Calculations on Al2LuLaO6 (#123) with r2SCAN+rVV10 (remark: doubtful: it includes the strain energy of another functional's geometry) yield an energy of mixing ΔE_mix (reference states: LaAlO3 and LuAlO3, both in space group Pm-3m) of 7.737 meV/atom.

With r2SCAN+rVV10, we obtain for Al4LuLa3O12 (#229) (remark: doubtful: it includes the strain energy of another functional's geometry) an energy of mixing ΔE_mix (reference states: LaAlO3 and LuAlO3, both in space group Pm-3m) of 6.047 meV/atom.